Simulation summary

We ran r²SCAN+rVV10 on CaSb in P-62m and found that its theoretical band gap is 0.00 eV.

When CaBi2O4 in Pnma is calculated with r2SCAN, the theoretical band gap is 2.30 eV.